Simulation summary

Compound	Symmetry	System	Theory	Remark	Result
PtCaSi3(100) slab	I4mm	-	r2SCAN meta-GGA	-	adsorption energy of whole H2S in r2SCAN -0.56 eV
NiDySi2(001) slab	Cmcm	no spin	r2SCAN meta-GGA	-	surface energy 1.50 J/m2
TlF	Pbcm	-	DD-RSH-CAM	-	calculated band gap by DD-RSH-CAM 4.26 eV
TiSnB2O6	R-3	-	r2SCAN meta-GGA	-	elongation of the equilibrium shape 1; flatness of the equilibrium shape 4.72; share of the equilibrium shape on its main form of face 60 %; mean surface energy of the equilibrium shape 0.24 J/m²; formation energy of a 5 nm particle -2.473 eV per atom; sphericity of the equilibrium shape 0.622
Cs2Pd2Hg	R-3m	-	r2SCAN meta-GGA	-	formation energy -0.21 eV/atom
NiY2BaO5	Immm	-	r2SCAN meta-GGA	-	magnetic moment 0.00 μB/atom
TaSn2	Fddd	-	DFT-LDA	-	shear modulus 58 GPa; Young's modulus 149 GPa
Hg2Cd2ZnTe5	I-4m2	-	G0W0 with spin-orbit coupling	-	calculated band gap 0.65 eV
Ti2In2N	P-3m1	-	r2SCAN+rVV10	-	density 6.97 g/cm³; energy above competing phases 123 meV/atom; cohesive energy 4.87 eV/atom; states at Fermi level 0.85 per eV per atom
α-Ge3N4	-	-	HSE06 hybrid DFT	-	magnetic moment 0.00 μB/atom
Sn7AgGe16O48	C2	-	r2SCAN meta-GGA	the magnetic order is undecided	largest atomic moment 0.33 μB; magnetisation 0.01 T; lead of parallel spins over the best other order 0.0 meV per magnetic atom
TlHgPr	P-62m	-	r2SCAN meta-GGA	-	density 10.95 g/cm³; energy above competing phases 60 meV/atom; states at Fermi level 0.66 per eV per atom